Q: What does r²SCAN+rVV10 give for a surface O atom (bonded to Zn and Ga, and to Al of the adsorbate; 0.5 Å below the adsorbate-free surface's top heavy atom) beside intact adsorbed AlCl3 on non-crystalline InGaZnO4 carrying 6.9 OH per nm² of surface (θ = 0.86 nm⁻²) (remark: one small patch, and a learned potential made the glass; the surface is metastable, as it has a lower form; a bond of the surface opens)?
A: The O–Zn bond length is 1.90 Å, the O–Ga bond length is 1.92 Å and the O–Al bond length to the adsorbate is 1.74 Å.